DFT results

According to LC-ωPBE-D3(BJ)/SMD//B3LYP-D4 with no outer waters and a literature proton hydration energy, the 2+/1+ couple of [TiF$_{2}$(H$_{2}$O)$_{4}$] in water (remark: the same calculation in ωB97M-V/SMD missed its lab check; the method's mean absolute error on like measurements is 0.44 V) has a standard reduction potential vs SHE of 1.17 V.

According to PBE0-D3(BJ)/SMD//B3LYP-D4 with 12 explicit outer waters, the electrode half-reaction [GeF$_{2}$(OH)$_{2}$(H$_{2}$O)$_{2}$] + 2 e⁻ = [GeOF$_{2}$]²⁻ + 3 H$_{2}$O in water (remark: the method's mean absolute error on like measurements is 0.19 V) has a standard reduction potential vs SHE of -0.56 V.

At the r2SCAN-D4/SMD//B3LYP-D4 with 12 explicit outer waters level, the aqueous half-reaction [Ce(C2H6O7P2)(H2O)7]²⁺ + e⁻ ⇌ [Ce(C2H6O7P2)(H2O)6]⁺ + H2O (ligand, in any protonation state: 1-hydroxyethane-1,1-diphosphonate) (remark: the method's mean absolute error on like measurements is 0.30 V; Ce's f orbital was held fixed, which can move it by several kJ/mol) shows a standard reduction potential vs SHE of 0.93 V.